Within DD-r2SCAN, Cl replacing C neighboring vanadium replacing Si in 4H-SiC (space group P6_3mc, no. 186) (on the quasi-cubic site of C and the quasi-cubic site of Si, net spin 3 μB at charge +1 and 2 μB at charge 0) (remark: the spin is unsure) is found to have a (+/0) CTL above the VBM of 2.87 eV and a donor ionization energy (+/0) of 0.63 eV. Within binary-encounter-Bethe (BEB) theory on G0W0 levels//ωB97X-D3(BJ), gaseous [ZnCl2]2 (name: zinc dichloride dimer) (remark: not checked against measurements) is found to have a total electron impact ionisation cross-section at 100 eV of 17.6 Å², a total electron impact ionisation cross-section at 200 eV of 14.6 Å², a total electron impact ionisation cross-section at 500 eV of 9.23 Å² and a total electron impact ionisation cross-section at 1000 eV of 5.85 Å². a Si dangling bond (three O back bonds) near the interface of SiO2 with the polar faces of 4H-SiC (4.6 Å into the amorphous SiO2 from interface 1, the Si face, (0001), of 4H-SiC against SiO2, total charge 0, reaction: Si-H + H2S → Si-SH + H2) was studied in r2SCAN+rVV10 (remark: one path at one site in one model; an end point may not be fully relaxed; not checked against measurements), where its barrier for the forward reaction equals 1.99 eV. The removal of one surface atom as TiF4(g) on originally unterminated anatase TiO2(001) in which 3.1 oxygen atoms per nm² have each been exchanged for 2 fluorine (A = 1.28 nm² per surface cell) was studied in r2SCAN+rVV10 (remark: not checked against measurements; an upper bound; the starting surface has a lower form), where its ΔE_removal at the most favorable site found, with any ligands drawn from the surface equals 5.20 eV.